First-principles data

Within r2SCAN+rVV10, an isolated W adatom on Cu(111) whose top layer contains Ni at a fraction of 1/4 (remark: the added element's arrangement is assumed) is found to have a distance to the closest Cu atom at the transition state for the easiest surface hop of 2.45 Å, an adatom height at the transition state of the easiest hop, relative to the clean surface's outermost atom of 1.91 Å, a Bader charge at the saddle point of the lowest-barrier hop of 0.31 e and a size of the adatom's Hirshfeld spin moment at the activated state of the easiest hop of 3.67 Bohr magnetons.